Calculations on the HoCoC (101) surface (P4₂/mmc) with PET-MAD yield a MLIP molecular adsorption energy of CH₄ (MLIP-relaxed structures) of -0.48 eV.